{"compound": "Zn2PN3", "space_group": "Cmc21", "system": "-2.4% uniaxial strain along [100]", "method": "HSE", "electron band mass [m_e]": 0.35}
{"compound": "Ruddlesden-Popper Sr2TiO4", "space_group": "I4/mmm", "method": "GGA-PBEsol", "remark": "doubtful", "electron band mass [m_e]": 0.59}
{"compound": "Pb3Cd2Se2Te3", "space_group": "R3m", "method": "r²SCAN", "electron band mass [m_e]": 0.17}
{"compound": "SrSiF6", "space_group": "R-3", "system": "on the lattice of SrGeF6", "method": "GGA-PBEsol", "electron band mass [m_e]": 0.60}
{"compound": "zinc-blende BeS", "space_group": "F-43m", "method": "TPSS", "electron band mass [m_e]": 0.35}
{"compound": "Zn2CrAl3O8", "space_group": "R-3m", "method": "r²SCAN", "electron band mass [m_e]": 1.11}
{"compound": "BeSnPAs", "space_group": "Cc", "method": "SCAN", "electron band mass [m_e]": 0.32}
{"compound": "C5H12Cl2N4OZn", "space_group": "P-1", "system": "at 3 GPa", "method": "optB88-vdW+U", "electron band mass [m_e]": 2.58}
{"compound": "KGaPbS4", "space_group": "I-4", "system": "on the lattice of KGaSnS4", "method": "r²SCAN", "remark": "doubtful", "electron band mass [m_e]": 0.78}
{"compound": "MgWN2", "space_group": "P63/mmc", "system": "+2% biaxial strain in the (0001) plane", "method": "DFT-LDA", "electron band mass [m_e]": 0.44}
{"compound": "KNaBeGeBr6", "space_group": "R3", "system": "on the lattice of KNaBeGeCl6", "method": "GGA-PBEsol", "electron band mass [m_e]": 0.68}
{"compound": "V2WO8", "space_group": "Cmm2", "method": "GGA-PBEsol", "electron band mass [m_e]": 0.74}
{"compound": "InGa3S4", "space_group": "R3m", "method": "r2SCAN+D3(BJ)", "electron band mass [m_e]": 0.21}
{"compound": "C10H8Br2F2N2Pd", "space_group": "P-1", "method": "rVV10", "electron band mass [m_e]": 2.22}
{"compound": "Sr2TaNO3", "space_group": "Immm", "method": "GGA-PBEsol", "remark": "doubtful", "electron band mass [m_e]": 0.24}
{"compound": "Ba2YNbO6", "space_group": "Fm-3m", "system": "+2.4% biaxial strain in the (001) plane", "method": "r²SCAN", "remark": "doubtful", "electron band mass [m_e]": 0.76}
{"compound": "monoclinic fergusonite LuNbO4", "system": "+1% uniaxial strain along [010]", "method": "r2SCAN+SOC", "electron band mass [m_e]": 1.80}
{"compound": "orthorhombic ZnGeN2", "space_group": "Pna21", "system": "+0.75% uniaxial strain along [100]", "method": "r²SCAN", "electron band mass [m_e]": 0.19}
{"compound": "Ag2Cu2TiS4", "space_group": "I-42m", "method": "DFT-LDA", "electron band mass [m_e]": 1.02}
{"compound": "AlB4Sb5", "space_group": "Imm2", "method": "BEEF-vdW", "remark": "doubtful: the gap is so narrow that the bands may be inverted", "electron band mass [m_e]": 0.32}
{"compound": "LiInGeSe4", "space_group": "I-4", "method": "HSE", "electron band mass [m_e]": 0.23}
{"compound": "SnPt3S8", "space_group": "C2/m", "method": "optB88-vdW", "electron band mass [m_e]": 0.46}
{"compound": "CsSrBi", "space_group": "P4/nmm", "system": "at 1 GPa", "method": "DFT-LDA", "electron band mass [m_e]": 0.17}
{"compound": "C6H4BrNO", "space_group": "P21/c", "system": "at 6 GPa", "method": "rVV10", "electron band mass [m_e]": 2.37}